Calculated properties

1. Cl_Si at the coincidence interface of B20 CoSi(001) with O-terminated α-quartz SiO$_2$(0001), one solute atom per 1.54 nm², matched at 8:7 surface cells, rotated by 0°, SiO2 strained by 2.9% and 1.8%: DFT-r2SCAN (remark: not checked against measurements; an idealized interface, with no sites tried inside the SiO2; the partner has distorted; the host has moments that may be an artifact; the interface was relaxed in a higher electronic state; a lower, rearranged form isn't counted; the conductor would break within itself first; the fracture surfaces are metastable; the bare oxygen-rich face may have a lower form) free-surface segregation energy from a substitutional site in bulk CoSi (negative if bound) (solute on the CoSi fracture surface) -6.80 eV
2. Si substituting for Co at the coincidence interface of B20 CoSi(001) with Ta-terminated WC-type TaN(0001), one antisite atom per 1.54 nm², matched at 8:21 surface cells, rotated by 0°, TaN strained by -0.5% and -1.5%: DFT-r2SCAN (remark: not checked against measurements; an idealized interface, with no sites tried inside the TaN; the host has moments that may be an artifact; the interface was relaxed in a higher electronic state; the conductor would break within itself first) free-surface segregation energy from a substitutional site in bulk CoSi (negative if bound) (antisite atom on the CoSi fracture surface) -2.54 eV